crystal	symmetry	system	functional	net magnetic moment μ [μB/atom]
MnRh₂Ga	Fm3̄m	+0.75% uniaxial strain parallel to [001]	r2SCAN meta-GGA	1.09
Fe₇Co	Im3̄m	-	DFT (PBEsol)	2.22
Fe₃GaZn₂	P6/mmm	keeping the Fe₃GaSn₂ lattice	BEEF-vdW	0.00
RhAg₅	P4/mmm	-	DFT (PBEsol)	0.08